crystal, space group, system, functional, result, measured
Mg4GeSiO8, P3m1, -, PBEsol, bulk modulus B 115 GPa, -
Ta2VCo2Ru, C2/m, -, r2SCAN+rVV10, calculated energy band gap 0.00 eV, -
CoCuP, P4/nmm, -, r2SCAN+rVV10, density of states N(E) averaged over approximately E_F ± 0.2 eV 0.609 states/eV per atom; spin polarization near E_F 28.92 %; largest atomic spin magnetic moment 0.380 Bohr magnetons, -
Al2NiLi, Fm-3m, -, r2SCAN+rVV10, density of states N(E) averaged over approximately E_F ± 0.2 eV 0.240 states/eV per atom; mean carrier speed at the Fermi energy 9.584 10⁵ m/s, -
cuprite copper(I) oxide, -, +4.5% shear strain between [110] and [001], r²SCAN, lowest zone-centre optic mode frequency (negative when imaginary) 69.74 cm⁻¹, -
HfIr2Ga, I4/mmm, -1.6% biaxial strain in the (001) plane, PBEsol, density of states N(E) averaged over approximately E_F ± 0.2 eV 0.274 states/eV per atom; mean carrier speed at the Fermi energy 8.098 10⁵ m/s; energy difference ΔE with respect to the unstrained lattice 8.020 meV atom⁻¹; mean biaxial stress (tension positive) -5.023 GPa, -
Ag2InO4, I41/a, -, PBEsol, formation energy -0.61 eV/atom, -
V2CGe, C2/m, -, r²SCAN, ρ 6.439 g/cm3; avg. NN distance r_NN 2.160 angstrom; unit-cell edge length a 5.072 angstrom; lattice constant b 2.989 angstrom; c-axis lattice parameter 6.499 angstrom; angle β between the conventional lattice vectors a and c 102.4 deg, V2CGe (P63/mmc): density = 6.5 g/cm³
CuNiTe, F-43m, -1% biaxial strain in the (001) plane, r²SCAN, lowest zone-centre optic mode frequency (negative when imaginary) 112.5 cm⁻¹, -
rutile-type osmium dioxide, -, +1.8% shear strain between [110] and [001], HSE06, density of states N(E) averaged over approximately E_F ± 0.2 eV 0.183 states/eV per atom, -
InCaO2Cl, C2/m, -, HSE06, lowest zone-centre optic mode frequency (negative when imaginary) 84.73 cm⁻¹, -
Ga2CoSe4, I-42m, +1.5% biaxial strain in the (001) plane, rev-vdW-DF2+U+SOC, total magnetic moment per atom 0.00 μ_B/atom, -